Calculated properties

DFT-LDA predicts that As6BGa5 [P3m1] (remark: doubtful: the gap is so narrow that the bands may be crossed or inverted) has a calculated VBM–CBM gap of 0.07 eV.